First-principles data

monolayer WS2 with an adsorbed Ta_6 cluster, lowest form found, unreacted with the surface / rev-vdW-DF2 (remark: the same calculation in r2SCAN+rVV10 missed its lab check; a much lower form may have been missed; rests on an intact structure that is metastable against reacting with the surface) / E_frag (4 + 2 atoms, fragments adsorbed) 6.15 eV
AlMe3 adsorbed on bare β-Si3N4(10-10), coverage 0.76 per nm², reacted: split into AlCH3 (on N) and 2 × CH3 (on Si), 2 Al-C bonds opened / r2SCAN+rVV10 / shortest bond length between an Al atom of the adsorbate and an N atom of the surface 1.84 Å / shortest bond length between an C atom of the adsorbate and an Si atom of the surface 1.84 Å
amorphous SiO2 with 4.1×10¹⁴ OH/cm², reaction [C11H19O2]* + MoCl5 → Cl* + [C11H19O2]MoCl4* at a full inhibitor layer of 2,2,6,6-tetramethyl-3,5-heptanedione (enol) (bound by Hthd + OH* → C11H19O2* + H2O; 1.4 per nm²), less one molecule per cell,, 1.45 nm² cell / HSE06-D3(BJ)//r2SCAN+rVV10 (remark: not checked against measurements; from a constrained structure, not a true saddle; one patch of a glass that a learned potential made; the slab has a lower form) / transition-state energy relative to the separated reactants 3.05 eV / activation barrier relative to the adsorbed state 4.35 eV
baddeleyite-type HfO2, substitutional Sc impurity at the Hf site (Sc_Hf), charge 0, spin 1/2, about C1 symmetry, nucleus: Sc with 7 O at 2.05 to 2.33 Å, part of the defect, 2.19 Å from the atom with the most spin / r2SCAN on HSE06 geometries (remark: not checked against measurements; a lower, rearranged state exists) / e²qQ/h of ⁴⁵Sc -11.2 MHz